When W on Al's site in InAlP2 (P-4m2) is calculated with HSE06, the nearest-neighbour W–P distance, charge state +2 is 2.34 Å, the W off-site displacement, q = +2 is 0.01 Å, the nearest-neighbour W–P distance, charge state +1 is 2.37 Å, the W off-site displacement, q = +1 is 0.00 Å, the nearest-neighbour W–P distance, charge state 0 is 2.37 Å and the W off-site displacement, q = 0 is 0.01 Å.
When TaF5/Al3Ta(110) (Al termination, C2H5 precoverage 2.9 nm⁻²) (1.4 nm² cell) is calculated with optB88-vdW//rev-vdW-DF2 (remark: the same calculation in rev-vdW-DF2 missed its lab check on clean surfaces), the adsorption energy ΔE_ads (exothermic negative) is -2.27 eV and the ΔΔE_ads vs. clean surface (positive = weaker binding) is 0.08 eV.
We ran r²SCAN+rVV10 on rescaled rev-vdW-DF2 geometries on a single Ta dopant replacing a host atom 2.3 Å under the Ru(10-11) surface (remark: the same calculation in rev-vdW-DF2 missed its lab check on pure metals) and found that its E_sub (Ta replacing Ru, solid Ta and Ru as references) is -1.09 eV and its segregation energy E_seg with respect to the same type of site at a depth of 4.4 Å (negative if this site is favoured) is -0.30 eV.
We ran HSE06 on r²SCAN+rVV10 geometries on BaTiO3 (perovskite, 8 f.u.) with 1 Bi-for-Ba and 1 Li-for-Ba substitutions (lowest arrangement found, stress-free, space group P4mm) (remark: not checked against measurements) and found that its computed band gap is 3.45 eV.
When iron impurity atoms dissolved in cubic CZr (Fm-3m, #225) (rich limits set by the pure elements or spontaneous vacancies, ignoring other compounds) is calculated with optB86b-vdW on r²SCAN geometries (remark: the same calculation in r2SCAN missed its lab check; this route is in doubt), the activation energy for Zr-vacancy-mediated diffusion at equilibrium under Zr-rich conditions, referenced to the most stable site is 10.04 eV and the Q (V_Zr mechanism, equilibrium, C-rich, from the most stable site) is 8.80 eV.
When a shorted capacitor of wurtzite GaN (0001) between SrO-ended SrNbO3(001) electrodes (8 cation planes thick, cubic perovskite SrNbO3 strained to fit the film, abrupt single-domain model, planes counted from the interface that the polarization points away from) is calculated with r²SCAN+rVV10 (remark: not checked against measurements; an electrode reconstructed), the layer-resolved density of states at EF for cation layer 1 is 0.011 per eV per cation, the layer-resolved density of states at EF for cation layer 2 is 0.0013 per eV per cation, the layer-resolved density of states at EF for cation layer 3 is 9.9e-05 per eV per cation, the layer-resolved density of states at EF for cation layer 4 is 3.7e-05 per eV per cation, the layer-resolved density of states at EF for cation layer 5 is 0.00013 per eV per cation and the layer-resolved density of states at EF for cation layer 6 is 0.00060 per eV per cation.
We ran DD-r²SCAN on the Ga–Cl complex (Ga_Al–Cl_O) in alpha-Al2O3 (R-3c, #167) (in its lowest form at each charge) (remark: not checked against measurements) and found that its charge-state +1 relaxation volume, Fermi level pinned to the valence band edge is 13.9 Å^3, its relaxation volume ΔV_rel of the +1 charge state, Fermi energy at the conduction band edge is 22.0 Å^3, its gradient of formation energy against tensile biaxial strain, (001) plane, charge +1, p-type limit (EF at VBM) is -291 meV/%, its dE_f/dε for uniaxial stress ∥ [100] (ε > 0 in tension, q = +1, EF = E_VBM, min. over orientations) is -122 meV/% and its maximum strain derivative of the defect formation energy over orientations, uniaxial tension along [100], charge state +1, Fermi level at the VBM is -92 meV/%.
When substitutional P on the O site in rutile O2Sn (P42/mnm, #136) (charge +3, P relaxed off the site, like an interstitial beside a vacancy, no free-carrier scattering, 1e20 defects/cm³, averaged over directions) is calculated with HSE06 (partly with r²SCAN force constants) + T-matrix and Boltzmann transport (remark: the same calculation in r2SCAN missed its lab check on dopants that give free carriers; the defect's scattering is probably a little low), the lattice thermal conductivity κL at room temperature for a boundary mean free path of 20 nm is 7.89 W/m·K, the lattice thermal conductivity κL at room temperature for a boundary mean free path of 100 nm is 11.4 W/m·K and the lattice thermal conductivity κL at room temperature for a boundary mean free path of 1000 nm is 15.6 W/m·K.